[scalar-relativistic r2SCAN] pair of neutral Be and Tl atoms in vacuum, most stable electronic state found, plus sign indicates excess positive charge on the Tl side: dipole moment at a separation of 1 Å = 0.34 D, dipole moment at a separation of 1.1 Å = 0.57 D, dipole moment at a separation of 1.2 Å = 0.71 D, dipole moment at a separation of 1.3 Å = 0.76 D, dipole moment at a separation of 1.4 Å = 0.72 D, dipole moment at a separation of 1.5 Å = 0.63 D